Computed values

compound & space group & case & functional & remark & result \\
\hline
NbTi$_{3}$(010) & Amm2, no. 38 & film 9.5 angstroms in thickness & PBEsol & - & electronic DOS in a window of about ±0.2 eV centered on the Fermi energy 1.508 states/eV per atom \\
Sc$_{2}$GeN(11-20) & P6$_{3}$/mmc, no. 194 & film 8.0 angstroms in thickness & r2SCAN+rVV10 & - & electronic DOS in a window of about ±0.2 eV centered on the Fermi energy 0.608 states/eV per atom \\
Nb2Au & - & (100) film, about 8 Å thick & PBEsol & doubtful: the average over energy may be far from the value at the Fermi level itself, and can even change the other way & electronic DOS in a window of about ±0.2 eV centered on the Fermi energy 0.802 states/eV per atom \\
Ti3W2Zn & - & (110) film, about 9 Å thick, with Hf for the outermost Ti & PBEsol & - & electronic DOS in a window of about ±0.2 eV centered on the Fermi energy 1.035 states/eV per atom \\
InLaMgSr & - & (110) surface slab, thickness ≈ 14 Å, Hg substituted for the outermost In & r²SCAN & - & electronic DOS in a window of about ±0.2 eV centered on the Fermi energy 0.911 states/eV per atom \\
Mo$_{3}$NbS$_{8}$ & Cm, no. 8 & two-dimensional (2D) nanosheet, number of layers: 2 & HSE12s & - & electronic DOS in a window of about ±0.2 eV centered on the Fermi energy 0.219 states/eV per atom \\
PdNiCu2 & R-3m & (10-10) surface, 4.5 Å film & HISS & - & electronic DOS in a window of about ±0.2 eV centered on the Fermi energy 0.201 states/eV per atom; spin polarization P close to the Fermi level -3.59 %; highest spin magnetic moment among all atomic sites 1.006 μ_B \\
Sc$_{3}$S$_{2}$ & R-3c, no. 167 & - & mBEEF & - & electronic DOS in a window of about ±0.2 eV centered on the Fermi energy 0.697 states/eV per atom \\
AgTi$_{2}$(101) & I4/mmm, no. 139 & film 8.4 angstroms in thickness & HISS & - & electronic DOS in a window of about ±0.2 eV centered on the Fermi energy 0.589 states/eV per atom \\
Ir$_{2}$Si(001) & Pnma, no. 62 & film 11.5 angstroms in thickness & PBEsol & - & electronic DOS in a window of about ±0.2 eV centered on the Fermi energy 0.634 states/eV per atom \\
Zn$_{2}$Ag$_{2}$CaBa(11-20) & P-3m1, no. 164 & film 7.0 angstroms in thickness & r2SCAN+SOC & - & electronic DOS in a window of about ±0.2 eV centered on the Fermi energy 0.620 states/eV per atom \\
HfZrTaS6 & P312 & sheet, 1 layer & rVV10 & - & electronic DOS in a window of about ±0.2 eV centered on the Fermi energy 0.448 states/eV per atom \\